DFT results

At the rev-vdW-DF2 level, cyclo[C(CH)CCHCHCH] adsorbed on Pt(111) shows a d(C_ads–Pt_surf), shortest of 1.97 Å and a maximum C-C bond length within the adsorbate of 1.47 Å.